We ran r2SCAN meta-GGA on La5Ni2Al3 intermetallic (space group Cmcm) and found that its shear modulus of elasticity is 20.8 GPa, its Young modulus is 55.2 GPa, its Poisson's ratio ν is 0.32, its mass per unit volume is 5.78 g cm⁻³, its bulk modulus (K) is 52.3 GPa and its universal elastic anisotropy (A_U) is 1.6. When the zirconium iridium silicide Zr2IrSi (space group Amm2) is calculated with r2SCAN meta-GGA, the atomic volume is 19 Å^3/atom. When La4Ir (space group Cmce) is calculated with r2SCAN meta-GGA, the electronic density of states at the Fermi level N(E_F) is 0.99 per eV per atom. When Cu2Sb-type MnAlGe (space group P4/nmm) is calculated with r2SCAN meta-GGA, the elastic modulus c11 is 175 GPa, the elastic modulus c12 is 78.9 GPa, the elastic modulus c13 is 57.8 GPa, the elastic modulus c33 is 260 GPa, the elastic modulus c44 is 66.9 GPa and the elastic modulus c66 is 99.8 GPa. We ran r2SCAN meta-GGA on Sn3(PO4)2 (space group C2/c) and found that its mean Bader charge on tin atoms is 1.52 e, its mean Bader charge on phosphorus atoms is 3.86 e and its mean Bader charge on oxygen atoms is -1.54 e. When Sr3Ce2ZrAs6 (space group C2/m) is calculated with r2SCAN+rVV10, the As 4p orbital occupancy per atom is 4.1 and the occupied As 4p band centre relative to the VBM is -1.54 eV. We ran r2SCAN+rVV10 on C28H24N8O10Zn (space group P-1) and found that its mean Bader basin volume V_Bader of Zn is 9.3 Å³, its mean Bader basin volume V_Bader of C is 9.0 Å³, its mean Bader basin volume V_Bader of O is 16.7 Å³, its mean Bader basin volume V_Bader of N is 13.6 Å³ and its mean Bader basin volume V_Bader of H is 4.2 Å³. When La2Ir4GeP3 (space group P-4m2) is calculated with r2SCAN meta-GGA, the lightness (L*) is 71, the color coordinate a* is 2, the b* value is 2 and the CIELAB chroma C* is 3. We ran r2SCAN+U on the magnesium nickel oxide Mg31NiO32 (space group Pm-3m) and found that its d_NN(Mg–O) is 2.09 Å and its d_NN(Ni–O) is 2.11 Å. We ran r2SCAN+rVV10 on SrCaAs2 (space group P-62m) and found that its effective mass of holes in the a–b plane is 0.69 m_e and its c-axis hole mass m_h,c is 0.44 m_e. We ran r2SCAN meta-GGA on MgV2Ir3Sb3 (space group Cc) and found that its splitting of the top two valence bands is 0.06 eV. When SrCa3Cu2O6 (space group Cm) is calculated with r2SCAN+U, the max. atomic-sphere spin moment m_s is 0.55 μ_B and the altermagnetic stabilisation energy, min E_other − min E_AM is -84 meV per magnetic atom. When the calcium chromium iridium oxide CaCrIrO6 (space group P-31c) is calculated with r2SCAN meta-GGA, the mean Bader charge on calcium atoms is 1.67 e, the mean Bader charge on chromium atoms is 2.08 e, the mean Bader charge on iridium atoms is 2.22 e and the mean Bader charge on oxygen atoms is -1.00 e. When SrHfGe2O7 (space group C2) is calculated with r2SCAN meta-GGA, the elastic modulus c46 is 20.1 GPa. When La2Zr2O5Te2 (space group I4/mmm) is calculated with r2SCAN+rVV10 shifted to the HSE06 gap, the calculated offset of the absorption onset above the band gap is 0.59 eV, the threshold energy for direct absorption of 10 per micrometer is 3.33 eV, the direct absorption coefficient at 589 nm is 0.13 per μm and the ideal solar cell efficiency for a 0.5 μm thick absorber with direct absorption only is 13.2 %. When Ba2PuPoO6 (space group C2/m) is calculated with HSE06 hybrid DFT, the calculated smallest valence-to-conduction band separation at the same k-point is 3.20 eV.